Task: estimate the LAK on r²SCAN geometries result for R3m InGaZnO4 with Ti substituted for 4% of the In atoms (4.9×10²⁰ cm⁻³) (periodically doped crystal, Ga and Zn segregated by layer, neutral dopants, cell held at the pristine r2SCAN size and shape, no spin-orbit interaction) (remark: not checked against measurements).
Answer: mean energy of the lowest Ti d resonance in the conduction band relative to the VBM 2.97 eV, lower band edge of the lowest Ti d resonance in the conduction band, referenced to the valence band maximum 2.87 eV, upper edge of the lowest Ti d-derived band in the conduction band, above the VBM 3.01 eV, fractional occupation of the lowest Ti d level in the CB 0.0 % and localisation on the Ti atom of the lowest Ti d band in the conduction band 82 %

Task: estimate the DD-r²SCAN result for a silicon-on-aluminum substitution neighboring a magnesium-on-aluminum substitution in rhombohedral perovskite lanthanum aluminum oxide (minimum-energy configuration at every charge state) (remark: rough, as the host's stress is far from linear; not checked against measurements).
Answer: P_min (q = 0), lowest principal value of the elastic dipole tensor Pij (P > 0 for expansion) 2.3 eV, middle principal value of the elastic dipole tensor Pij at q = 0 (positive = expands the crystal) 2.4 eV and largest eigenvalue of the defect force-dipole tensor at charge 0 (positive when the defect expands the lattice) 3.4 eV

Q: What does HSE06-D3(BJ) on r²SCAN+rVV10 geometries give for an AbC BaC-stacked antiparallel heterobilayer of CdCl2 on ZrSe2 (sites labeled bottom to top, uppercase for anions and lowercase for cations, strained to the same lattice parameter) (remark: not checked against measurements)?
A: The Δφ (electrostatic potential in vacuum, above minus below) is 34.3 mV.

Q: What does DFT-r2SCAN give for an O atom (bonded to 3 Zn; 3.56 Å from the defect) at interstitial H (charge +1; as a hydroxyl; nearest metals Zn at 2.2 Å, Zn at 2.4 Å, Zn at 2.4 Å, Zn at 2.5 Å and Zn at 3.2 Å) in amorphous In-Ga-Zn-O (In:Ga:Zn = 2:1:3) (remark: not checked against measurements; a learned potential made the glass; includes a lasting rearrangement of the glass; without the cell's charged background, about 0.2 eV higher per unit of positive charge; with the core hole its sign may differ)?
A: The O 1s binding energy shift without final-state effects, relative to the O average in the defect-free film is -0.60 eV and the initial-state O 1s core-level binding energy shift relative to the same atom in the defect-free structure is -0.02 eV.

Q: What does transition-state theory on PBEsol with r²SCAN+rVV10's prefactor give for an isolated Co adatom on Cu(110) under 1.5% biaxial tensile strain (remark: not checked against measurements; the adatom is metastable, as it's lower once it enters or rearranges the surface)?
A: The single-path hopping rate in the most favourable direction at 25 °C is 3.9e+06 s⁻¹, the single-path hopping rate in the most favourable direction at 100 °C is 5.7e+07 s⁻¹, the single-path hopping rate in the most favourable direction at 250 °C is 1.2e+09 s⁻¹ and the single-path hopping rate in the most favourable direction at 400 °C is 6.7e+09 s⁻¹.

Q: What does RPBE//r²SCAN+rVV10 give for the reaction SiH2Cl* → SiH2* + Cl* (decomposition of an adsorbed fragment; the group's Cl moves to a surface Si atom that is three or more bonds from its site, and its Si atom bonds to a surface Si atom that is two bonds from its site) at the two atoms of one dimer (Si-SiH2Cl and Si-Cl) on otherwise clean Si(001)-2×1, with one Ge atom just under the site (2.36 nm² cell) (remark: not checked against measurements; a state with two lone dangling bonds may have a lower, spin-polarized form; the reference surface relaxed to a lower form)?
A: The reaction energy (negative = exothermic) is -0.29 eV.

Task: estimate the transition-state theory on RPBE result for a single Nb adatom at a close-packed step of fcc Co(100) (remark: the same calculation in r2SCAN+rVV10 missed its lab check on barriers; the adatom is metastable, as it's lower once it enters or rearranges the surface).
Answer: hop frequency per pathway for crossing the descending step at 25 °C 5e-08 s⁻¹, hop frequency per pathway for crossing the descending step at 100 °C 0.00043 s⁻¹, hop frequency per pathway for crossing the descending step at 250 °C 13 s⁻¹ and hop frequency per pathway for crossing the descending step at 400 °C 4100 s⁻¹

Q: What does dielectric-dependent r²SCAN hybrid on r²SCAN geometries give for N vacancy at the a-type threading edge dislocation in GaN (gallium(III) nitride) (P63mc, hexagonal) (Burgers vector 1/3⟨11-20⟩, line along [0001], glide plane (1-100), core structure: 8 ring, one defect per 10.4 Å of line) (remark: the same calculation in r2SCAN missed its lab check in Si; the core shifts or is rebuilt, so it depends on the defects' spacing; may include the metastable core's own relaxation)?
A: The dislocation binding energy of the defect with charge +1, positive if attractive is 3.51 eV.

Task: estimate the LAK on r²SCAN geometries result for an O atom (bonded to 3 In; 2.69 Å from the defect) at an O vacancy holding one H (charge -1; as H on metal; the missing O was bonded to 1 In, 1 Ga and 2 Zn; nearest metals Zn at 1.6 Å, Ga at 1.7 Å, Zn at 2.0 Å, In at 2.6 Å and Zn at 3.2 Å) in amorphous In-Ga-Zn-O (In:Ga:Zn = 4:2:3) (remark: such values missed their lab check; a learned potential made the glass; it may ionize in a larger cell; metals trap two of the electrons, and in HSE06 such forms are almost never as stable as charge +1).
Answer: nuclear quadrupole coupling constant C_Q of ¹⁷O 5.40 MHz

Q: What does r²SCAN+rVV10 give for an N atom (bonded to H, C and Si; one of 2 alike) of intact adsorbed SiH2(NHtBu)2 on fluorinated monoclinic HfO2(-111) surface (18.3 F/nm²) (adsorbate coverage of 0.76 per nm²) (remark: the surface is metastable, as it has a lower form; a bond of the surface opens)?
A: The bond distance R(N–H) is 1.01 Å, the bond distance R(N–C) is 1.49 Å, the bond distance R(N–Si) is 1.70 Å and the height along the surface normal, measured from the adsorbate-free slab's topmost heavy atom is 1.4 Å.

Q: What does DFT-r2SCAN give for an O atom (bonded to 1 In and 2 Ga; 3.93 Å from the defect) at an O vacancy holding two H (charge 0; as two H on metals; the missing O was bonded to 1 In and 2 Ga; nearest metals Ga at 1.6 Å, Ga at 2.1 Å, In at 2.4 Å, Ga at 3.2 Å and Ga at 3.6 Å) in a-In-Ga-O (cation ratio In:Ga = 1:5) (remark: not checked against measurements; a learned potential made the glass; with the core hole its sign may differ)?
A: The O 1s binding energy shift without final-state effects, relative to the O average in the defect-free film is 0.32 eV and the initial-state O 1s core-level binding energy shift relative to the same atom in the defect-free structure is 0.02 eV.

Task: estimate the CCSD(T)//ωB97X-D3(BJ) result for the reaction of RhClF2 with HF to form RhF3 and HCl in the gas phase (remark: the same calculation in ωB97M-V missed its lab check on transition metals' reaction enthalpies).
Answer: H(products) − H(reactants) at 298 K 90.8 kJ/mol

Q: What does harmonic transition-state theory on r²SCAN+rVV10//rev-vdW-DF2 give for the reaction CH3CO* → CH2CO* + H* on Pt(111) (remark: the same calculation in rev-vdW-DF2 missed its lab check on barriers)?
A: The log10(k1/s⁻¹), forward step, T = 200 °C is 3.8, the log10(k1/s⁻¹), forward step, T = 300 °C is 5.4, the log10(k1/s⁻¹), forward step, T = 400 °C is 6.6 and the log₁₀(k_−1/s⁻¹), reverse step, per site with θ = 1 for each reacting adsorbate, T = 300 °C is 4.1.

Q: What does DFT-r2SCAN give for an O atom (bonded to 2 In and 2 Zn at 2.02 to 2.26 Å) in amorphous In-Ga-Zn-O (In:Ga:Zn = 10:1:1) (quenched structure 6, no defects) (remark: such values missed their lab check; a learned potential made the glass; the sign means little, as η is near 1)?
A: The nuclear quadrupole coupling constant C_Q of ¹⁷O is -2.08 MHz and the ηQ is 0.97.

Task: estimate the ωB97M-V//r²SCAN+rVV10 result for the reaction Hf(hfac)* + F* + Hhfac(g) → Hf(hfac)2* + HF(g) at a top Hf atom (originally bonded to 6 F) on HfF4(-111) (1.78 nm² cell) (remark: not checked against measurements).
Answer: reaction energy of the ligand's uptake -0.48 eV

Task: estimate the DFT-r2SCAN result for a free-standing 1.01 nm diameter [100] nanowire of TaC (Fm-3m) (32 atoms per repeat, as Ta16C16) (remark: this method missed its lab check on elements' work functions).
Answer: work function Φ 3.63 eV